Simulation summary

## cubic Y2O3 [Ia-3], interstitial Ta
r²SCAN results
remark: the spin is unsure; a lower state may be missing
number of unpaired electrons in the -1 charge state: 0.0
μ_Ta in the PAW sphere at defect charge state q = +4: 0.51 μB
μ_Ta in the PAW sphere at defect charge state q = +3: 1.10 μB
μ_Ta in the PAW sphere at defect charge state q = +2: 1.63 μB
μ_Ta in the PAW sphere at defect charge state q = +1: 1.04 μB
μ_Ta in the PAW sphere at defect charge state q = 0: 0.43 μB